{"formula": "amorphous InGaZnO4 of low density (4.75 g/cm³)", "case": "O atom (bonded to 1 In and 2 Zn; 2.79 Å from the defect) at an O vacancy (charge 0; the missing O was bonded to 2 Ga and 1 Zn; nearest metals Ga at 2.1 Å, Ga at 2.4 Å, Zn at 2.6 Å, In at 3.6 Å and In at 3.6 Å)", "xc": "HSE06 on r2SCAN geometries", "remark": "such values missed their lab check; a learned potential made the glass", "oxygen-17 quadrupolar coupling C_Q [MHz]": 5.30}